DFT results

PdNiRh8Ti6 (I4/mmm) / OFR2 (remark: doubtful: it includes the strain energy of another functional's geometry) / enthalpy of formation -0.67 eV/atom